First-principles data

When NaLiSrSiO4 (I-4, #82) is calculated with LDA (VWN) (remark: doubtful: it includes the strain energy of another functional's geometry), the mixing enthalpy with respect to I-42m Li2SrSiO4 and I-42m Na2SrSiO4 is -14.36 meV/atom.